| Compound | Space group | System | Theory | Result |
|---|---|---|---|---|
| rock-salt SrO | Fm-3m | N on O's site | the study of a defect in HSE06 (with r²SCAN's lattice and size correction) | donor level below the CBM (HSE06) 3.62 eV; defect acceptor charge transition level (CTL) relative to E<sub>V</sub> from the HSE06 hybrid functional 2.56 eV; deepest defect transition level measured from the nearer of the VBM and CBM (HSE06) 2.23 eV |
| monoclinic SnTi<sub>2</sub>O<sub>6</sub> | C2/c, monoclinic | point defect H<sub>i</sub> | the study of a defect in HSE06 (with r²SCAN's lattice and size correction) | donor level below the CBM (HSE06) 0.43 eV; deepest defect transition level measured from the nearer of the VBM and CBM (HSE06) 0.43 eV; formation energy of interstitial H⁺ at the valence band maximum (HSE06, relative to H<sub>2</sub> gas) -2.45 eV |